DFT results

When conduction electrons in K2AgTaS4 (Fddd, orthorhombic) is calculated with HSE06+SOC, the absolute Seebeck coefficient S(T = 600 K) at doping level N = 1e+18 cm⁻³ is -736 μV K⁻¹, the absolute Seebeck coefficient S(T = 600 K) at doping level N = 1e+19 cm⁻³ is -537 μV K⁻¹, the absolute Seebeck coefficient S(T = 600 K) at doping level N = 1e+20 cm⁻³ is -340 μV K⁻¹ and the absolute Seebeck coefficient S(T = 600 K) at doping level N = 1e+21 cm⁻³ is -146 μV K⁻¹.